Task: estimate the PET-MAD-S 1.6 (machine-learned potential) result for BaAlSiF [P4/nmm].
Answer: C44 36.75 GPa, νH 0.245, longitudinal sound speed in the polycrystalline material 4.863 km s⁻¹, speed of sound (shear waves, polycrystal) 2.825 km s⁻¹ and Debye temperature from elastic constants 334.3 K

Task: estimate the DFT-HSE06 result for InGa₃AlN₅ [R3m].
Answer: frequency of the lowest Γ-point optical mode (negative values denote imaginary frequencies) 71.17 cm-1

Task: estimate the SevenNet-0 (machine-learned potential) result for Pd₃NaAg₂O₆ [P2/m].
Answer: formation energy from the elements -0.5 eV/atom

Task: estimate the PET-OMAD-S (machine-learned potential) result for ordered Sr₀.₅Ca₀.₅S [R-3m].
Answer: Voigt–Reuss–Hill shear modulus 35.33 GPa, aggregate Young's modulus Y (VRH) 87.47 GPa, C11 99.05 GPa, C12 29.89 GPa, C13 37.43 GPa and C33 93.06 GPa

Task: estimate the PET-OMat-S (machine-learned potential) result for NaRuF₆ [R-3] (biaxially strained by +1% in the (0001) plane) (remark: doubtful: it relaxed to a cell whose proportions differ from the given one's by over 8%; without LO-TO splitting).
Answer: ω_max(Γ) 634 cm-1

Task: estimate the DFT-HSE06 result for Mg₂CdN₂ [I4/mmm] (remark: doubtful).
Answer: computed VBM–CBM gap 0.5 eV

Task: estimate the DFT-r2SCAN result for L21 MnCo₂Al (under biaxial strain of +1.6% in the (001) plane, other dimensions fixed).
Answer: frequency of the lowest Γ-point optical mode (negative values denote imaginary frequencies) 227.1 cm-1

Task: estimate the DFT-HSE06 result for Sr4GeTeI2 [P2/m] (-1.5% uniaxial strain along [100]).
Answer: computed minimum direct band gap 0.737 eV, ΔE vs. the undeformed cell 1.044 meV per atom and uniaxial normal stress (compression negative) -0.570 GPa

Q: What does AM05 give for Ga₄P₂AsSb [P3m1] (remark: without LO-TO splitting)?
A: The ω_max(Γ) is 356 cm-1.

Task: estimate the DFT-HSE06 result for Hg4ZnS5 [I-4m2] (on the lattice of Cd4ZnS5).
Answer: computed minimum direct band gap 0.838 eV

Q: What does DFT-PBEsol give for SnGe8Pb3 [Pmm2] (remark: without LO-TO splitting)?
A: The ω_max(Γ) is 246 cm-1.

Task: estimate the r²SCAN+D3(BJ) result for NaAgF₂ [P2₁/m] (-1% [100] uniaxial strain).
Answer: static dielectric constant κ 9